4H-SiC (P63mc), Ta on C's site, 4H polytype, quasi-cubic (k) C site, charge +3, Ta relaxed off the site, like an interstitial beside a vacancy by r2SCAN -> Ta–C distance for the 3 nearest C atoms among the neighbors of Ta and of its initial site 2.12 Å, Ta–C stretching force constant for the 3 nearest C atoms among the neighbors of Ta and of its initial site 11.8 eV/Å², Ta–Si distance for the 2 nearest Si atoms among the neighbors of Ta and of its initial site 2.34 Å, Ta–Si stretching force constant for the 2 nearest Si atoms among the neighbors of Ta and of its initial site 18.1 eV/Å², interatomic distance from Ta to its 3rd nearest Si among the neighbours of Ta and of its original site 2.35 Å, stretching constant k(Ta–Si) for the 3rd nearest Si among atoms neighboring Ta or its starting site 17.7 eV/Å²